Calculated properties

formula, symmetry, system, theory, computed smallest valence-to-conduction band gap at the same k-point [eV]
ordered Cd0.5Zn0.5S, "Ima2, orthorhombic", "under biaxial strain of -4.5% in the (100) plane, other dimensions fixed", PBE+D3, 1.586
ordered Ge0.75Si0.25, "P-6m2, hexagonal", "+2% strain along [0001], no Poisson relaxation", PBE0, 1.565